DFT-HSE06 gives the Cu₂SiSe₂S(1 1 0) surface in Cmc2₁ (outermost layer SiSeS, subsurface Cu, from the bulk band edges) an electron affinity of 3.85 eV.
DFT-HSE06 predicts that the cubic LAO(2 1 0) surface in Pm-3m (outermost layer a half layer of LaO, subsurface AlO₂, from the bulk band edges) has an electron affinity of 1.32 eV.
DFT-HSE06 predicts that the Ba₂TeSe₅(0 0 1) surface in Cm (outermost layer Se, subsurface Ba, from the bulk band edges) has an electron affinity of 3.62 eV.
DFT-HSE06 predicts that the Mg₄CdS₅(10-10) surface in P3m1 (outermost layer Mg₅S₅, subsurface Mg₃Cd₂S₅, from the bulk band edges) has an electron affinity of 3.43 eV.
DFT-HSE06 gives the Bi₂Si₂O₇(0 0 1) surface in C2/m (outermost layer a half layer of Bi, subsurface 3 O, from the bulk band edges) an electron affinity of 0.96 eV.
r²SCAN+rVV10 gives the (101) surface of Rb2Se5 in P212121 (ending in Se over Se, Se and RbSe, from the bulk band edges) an electron affinity of 3.61 eV.
DFT-r2SCAN gives the ZnFeIrO₆(10-12) surface in P-31c (outermost layer O, subsurface 2 O, O and FeIr, from the bulk band edges) an electron affinity of 6.44 eV.
DFT-HSE06 gives the (1 1 1) surface plane of bismuth(III) carbonate (Bi₂(CO₃)₃) in I2₁3 (outermost layer 3 O, subsurface 3 O and 3 O, from the bulk band edges) an electron affinity of 2.96 eV.
r²SCAN+U predicts that the Ba₃Cr₂MoO₉(11-20) surface in P6₃/mmc (outermost layer 2 O, subsurface O, from the bulk band edges) has an electron affinity of 3.65 eV.
DFT-r2SCAN gives the NaNdO₂(0 0 1) surface in I4₁/amd (outermost layer O, subsurface NaNd, from the bulk band edges) (remark: 4f levels left out) an electron affinity of 0.31 eV.
DFT-r2SCAN gives the (10-1) surface of Ga27As26N in P1 (ending in Ga8As9 over Ga, from the bulk band edges) an electron affinity of 4.47 eV.
DFT-HSE06 predicts that the (10-11) surface of BaIn2P2 in P63/mmc (ending in half a plane of BaIn2 over In, from the bulk band edges) has an electron affinity of 1.68 eV.